DFT results

formula  system  theory  remark  quadrupole coupling C_Q of ¹⁷O [MHz]  field-gradient asymmetry η
amorphous In2O3  O atom (bonded to 4 In; 3.20 Å from the defect) at an O vacancy holding one H (charge +1; as H on metal; the missing O was bonded to 4 In; nearest metals In at 2.0 Å, In at 2.1 Å, In at 2.2 Å, In at 2.9 Å and In at 3.5 Å)  r2SCAN  such values missed their lab check; a learned potential made the glass  2.90  0.33